- solid Ti(C14H25N2)2(NMe2)2 (C14H25N2 has SMILES CC(=NC1CCCCC1)[N-]C1CCCCC1), molecular crystal, space group P21, 2 formula units per primitive cell: rev-vdW-DF2 density 1.149 g/cm³, lattice constant along the unique axis 9.181 Å
- substitutional C on the Te site in freestanding 2H-MoTe2 monolayer: HSE06 hybrid DFT (remark: such values missed their lab check) transition level above valence band (+1/0) -0.14 eV, transition level below conduction band (+1/0) 1.71 eV, transition level relative to the vacuum level (+1/0) -5.35 eV, transition level above valence band (0/-1) 1.15 eV, transition level below conduction band (0/-1) 0.42 eV, transition level relative to the vacuum level (0/-1) -4.07 eV
- Pmn21-HfO2 (polar orthorhombic) as a freestanding (011) slab 5 cation layers thick, indexed on a 3.4 × 5.1 × 3.8 Å cell, with 1 × (OH⁻ added on the positive face and H⁺ added on the negative face) per 43 Å² cell, faces named by its polarization as cut: r²SCAN+rVV10 (remark: not checked against measurements; the film left that phase as it relaxed, and what it became depends on the search) change from the bulk in the spacing between cation layers 1 and 2 (counted from the polarization's positive face) 1.9 %, change from the bulk in the spacing between cation layers 2 and 3 (counted from the polarization's positive face) -2.1 %, change from the bulk in the spacing between cation layers 3 and 4 (counted from the polarization's positive face) -2.0 %, change from the bulk in the spacing between cation layers 4 and 5 (counted from the polarization's positive face) -2.2 %
- aqueous oxidation of the Si-Si bond of SiH2(OH)-SiH2BH3⁻ (a cluster model of boron-doped silicon) by H2O2, 3 extra explicit H2O, [etchant] = 1 M, multistep oxidation, not the lowest path found: DLPNO-CCSD(T)/CBS//B3LYP-D4 plus ωB97M-V/SMD solvation (remark: this method missed its lab check) Gibbs energy barrier at 25 °C (largest rise from the reactants or any minimum reached first) 120.8 kJ/mol
- cell of 16 MgO formula units in the NaCl structure with 1 Be substituting for Mg, film orientation: (111), biaxial strain: 0%, SG: R3m, axes: pseudocubic, a ≤ b ≤ c: DFT (PBEsol) (remark: not checked against measurements) lattice constant a 4.197 Å, lattice constant b 4.197 Å, lattice constant c 4.197 Å, volume per formula unit 18.48 Å³, largest deviation of a cell angle from 90° 0.2 degrees
- F atom elimination from SO2F2 upon gas-phase electron capture to leave the SO2F⁻ anion: PBE0-D3(BJ)//ωB97X-D3(BJ) (remark: not checked against measurements) thermochemical threshold energy at 0 K 0.70 eV
- the reaction TaI5(g) + 13/4 SiH2Cl2(g) → TaSi2(s) + 5/4 SiI4(g) + 13/2 HCl(g): optB88-vdW//rev-vdW-DF2 (remark: this method missed its lab check, putting depositions too far uphill) electronic reaction energy 4.25 eV, reaction free energy with each gas at 1 bar (200 °C) 2.20 eV, reaction free energy with each gas at 1 bar (300 °C) 1.80 eV, reaction free energy with each gas at 1 bar (400 °C) 1.40 eV
- gaseous Ta(SiH3)Cl4⁻, doublet, anion of: tetrachloro(silyl)tantalum: ωB97X-D3(BJ) Hirshfeld charge on the Ta atom 0.34 e, Hirshfeld charge on the silyl ligand -0.25 e, least positive Hirshfeld charge on one Cl atom -0.32 e, most positive Hirshfeld charge on one Cl atom -0.23 e, Hirshfeld spin population on the Ta atom 0.78, Hirshfeld spin population on the silyl ligand 0.04